Calculated properties

r²SCAN+rVV10 predicts that rhombohedral Y2ZnGaGeAsO2 (No. 160) has an atomic volume of 17 Å^3/atom.
r²SCAN+U predicts that monoclinic Ba4SrFeTa2O12 (No. 12) has an atomic volume of 15 Å^3/atom.